Simulation summary

optB86b-vdW on r²SCAN geometries gives Cu diffusing by the vacancy mechanism in cubic ruthenium monosilicide (space group #221) (substituting for Si, as a complex with a vacant Si site) (remark: the same calculation in r2SCAN missed its lab check; may not be converged with the cell's size) an activation energy of diffusion at a fixed vacancy concentration of 2.25 eV. r²SCAN predicts that Cr diffusing by the vacancy mechanism in cubic hafnium carbide (space group #225) (substituting for Hf, as a complex with a vacant Hf site) (remark: this method missed its lab check; a lower path may be missing) has an activation energy of diffusion at a fixed vacancy concentration of 4.10 eV. PBEsol on r²SCAN geometries predicts that Co diffusing by the vacancy mechanism in tetragonal Al3Ru2 (space group #139) (substituting for Ru, as a complex with a vacant Ru site) (remark: the same calculation in r2SCAN missed its lab check; an upper bound) has an activation energy of diffusion at a fixed vacancy concentration of 3.09 eV. r²SCAN gives Be diffusing by the vacancy mechanism in hexagonal AlCTa2 (space group #194) (substituting for Al, as a complex with a vacant Al site) (remark: this method missed its lab check) an activation energy of diffusion at a fixed vacancy concentration of 0.76 eV. PBEsol on r²SCAN geometries gives In diffusing by the vacancy mechanism in cubic AlOs (space group #221) (substituting for Al, as a complex with a vacant Al site) (remark: the same calculation in r2SCAN missed its lab check; an upper bound) an activation energy of diffusion at a fixed vacancy concentration of 3.61 eV. PBEsol on r²SCAN geometries gives Ga diffusing by the vacancy mechanism in hexagonal vanadium nitride (space group #187) (V-site substitutional–vacancy pair, vacancy also on the V site) (remark: the same calculation in r2SCAN missed its lab check; a structure wasn't relaxed in its final electronic state) an activation energy of diffusion at a fixed vacancy concentration of 2.21 eV. RPBE on r²SCAN geometries gives Ir diffusing by the vacancy mechanism in hexagonal zirconium diboride (space group #191) (substituting for Zr, as a complex with a vacant Zr site) (remark: the same calculation in r2SCAN missed its lab check; may not be converged with the cell's size) an activation energy of diffusion at a fixed vacancy concentration of 3.99 eV. RPBE on r²SCAN geometries gives Sn diffusing by the vacancy mechanism in cubic titanium carbide (space group #225) (substituting for C, as a complex with a vacant C site) (remark: the same calculation in r2SCAN missed its lab check) an activation energy of diffusion at a fixed vacancy concentration of 2.51 eV. RPBE on r²SCAN geometries predicts that Be diffusing by the vacancy mechanism in hexagonal tantalum nitride (space group #187) (substituting for Ta, as a complex with a vacant Ta site) (remark: the same calculation in r2SCAN missed its lab check; a structure wasn't relaxed in its final electronic state) has an activation energy of diffusion at a fixed vacancy concentration of 1.41 eV. optB86b-vdW on r²SCAN geometries gives Nb diffusing by the vacancy mechanism in hexagonal tantalum diboride (space group #191) (substituting for Ta, as a complex with a vacant Ta site) (remark: the same calculation in r2SCAN missed its lab check) an activation energy of diffusion at a fixed vacancy concentration of 6.10 eV. RPBE on r²SCAN geometries gives Mg migration by the vacancy mechanism in TiSi (space group Pnma) (on Si's site, paired with a vacancy of Si, axes b < c < a) (remark: the same calculation in r2SCAN missed its lab check; an upper bound) an activation energy of diffusion at a fixed vacancy concentration of 2.70 eV. r²SCAN gives La diffusing by the vacancy mechanism in trigonal tantalum hemicarbide (space group #164) (substituting for Ta, as a complex with a vacant Ta site) (remark: this method missed its lab check) an activation energy of diffusion at a fixed vacancy concentration of 2.06 eV. optB86b-vdW on r²SCAN geometries gives Pd diffusing by the vacancy mechanism in cubic AlSc (space group #221) (substituting for Sc, as a complex with a vacant Sc site) (remark: the same calculation in r2SCAN missed its lab check; the whole cell distorts, so it may depend on the cell's size; may not be converged with the cell's size; an upper bound) an activation energy of diffusion at a fixed vacancy concentration of 1.45 eV. r²SCAN gives Cd diffusing by the vacancy mechanism in orthorhombic molybdenum mononitride (space group #62) (substituting for Mo, with an Mo vacancy partner, cell setting b < c < a) (remark: this method missed its lab check; the perfect host can distort, which makes this less sure; a structure wasn't relaxed in its final electronic state) an activation energy of diffusion at a fixed vacancy concentration of 2.32 eV. optB86b-vdW on r²SCAN geometries gives Ag migration by the vacancy mechanism in NbC (space group Fm-3m) (on Nb's site, paired with a vacancy of Nb) (remark: the same calculation in r2SCAN missed its lab check; an upper bound) an activation energy of diffusion at a fixed vacancy concentration of 3.31 eV. PBEsol on r²SCAN geometries predicts that Nb diffusing by the vacancy mechanism in cubic AlIr (space group #221) (substituting for Ir, as a complex with a vacant Ir site) (remark: the same calculation in r2SCAN missed its lab check; an upper bound) has an activation energy of diffusion at a fixed vacancy concentration of 4.83 eV.